- Ru2MnAl (space group P4/mmm, tetragonal): r2SCAN ρλ product along the least favorable axis 10.5 ×10⁻¹⁶ Ω m²
- TiVP2 (space group P-3m1, trigonal): r2SCAN ρλ product along the least favorable axis 31.8 ×10⁻¹⁶ Ω m²